We ran GGA-PBEsol on hcp rhenium [P63/mmc] (+2.4% biaxial strain parallel to (0001)) (remark: doubtful) and found that its average vF is 4.488 10⁵ m/s. When InAl2Sb2As [I-4m2] is calculated with LDA, the hole effective mass mh* harmonically averaged over directions is 0.090 m₀.